Computed values

r²SCAN run on Ga1 Ge1 O3 (Cc, monoclinic) finished: formation enthalpy = -1.62 eV per atom
r²SCAN+rVV10 run on Mg1 O4 Zn3 (Cm, monoclinic) finished: ρ_calc = 5.04 g/cm^3, energy above the convex hull of competing phases = 31 meV per atom, atomization energy per atom = 4.26 eV per atom
r²SCAN+rVV10 run on Ba2 Ge4 Ir4 Mg1 (Cmcm, orthorhombic) finished: ρ_calc = 9.91 g/cm^3, energy above the convex hull of competing phases = -14 meV per atom, atomization energy per atom = 5.48 eV per atom, electronic density of states at the Fermi level N(EF) = 0.40 per eV per atom
r²SCAN run on Ge1 Sb4 Sn1 Zn2 (I4̄, tetragonal) finished: magnetic moment = 0.00 μB per atom